{"formula": "tetragonal GeO2", "case": "(110) facet, 9.5 Å thick film", "xc": "r2SCAN", "ionization potential (IP) [eV]": 8.0}
{"formula": "zincblende GaN", "case": "(110) facet, 9.5 Å thick film", "xc": "PBEsol", "ionization potential (IP) [eV]": 5.8, "lab value": "GaN (P63mc): ionisation energy 7.5 eV (p-type; sum of electron affinity and band gap)"}
{"formula": "Na2TeO3", "sg": "Pma2, No. 28", "case": "(100) facet, 21.2 Å thick film", "xc": "HSE06@PBE", "ionization potential (IP) [eV]": 4.9}
{"formula": "wurtzite AlP", "case": "(10-10) facet, 10.0 Å thick film", "xc": "LDA", "ionization potential (IP) [eV]": 5.8}